First-principles data

* HfZrPt4Ni2 [I4/mmm]: r2SCAN meta-GGA volume 15 Å³ per atom